Computed values

Formula  Space group  Case  Functional  Computed direct band gap [eV]
RbK₄CuO₂Te  P4/mmm, #123  -  r²SCAN+D4  1.441
Cd2Hg2ZnSe5  Cm  +1.5% biaxial strain in the (001) plane  r²SCAN+SOC  0.274